O vacancy in the vicinity of the a-Al2O3/a-ZrO2 interface (d = 5.6 Å from interface 2 into a-ZrO2, local coordination 3 × Zr) was studied in HISS (remark: one site in one model; shallow levels aren't counted; a nearby site is lower; a lower state of another sort isn't counted; the defect moves or rebonds away from this site; includes a wider rearrangement of the stack; a lower structure may be missing), where its stable charge with the Fermi level at the VBM of amorphous ZrO2 equals 2 e and its stable charge with the Fermi level at the CBM of amorphous ZrO2 equals 0.00 e.